- α-quartz SiO2(10-10) with 7.6 vicinal silanols per nm², etch step (*O)2Si(OH)2 + H2O(g) → (*O)Si(OH)3 + *OH (H2O breaking the Si-O back bond, with a neighbouring group of the surface as the proton's relay; once the site has reacted with 1 H2O), 1.31 nm² cell: r2SCAN+rVV10 equilibrium length of the product's new Si-O bond 1.63 Å, shorter of the two new O-H bond lengths in the product 0.98 Å, length of the new O-H bond in the product, longer of two 0.98 Å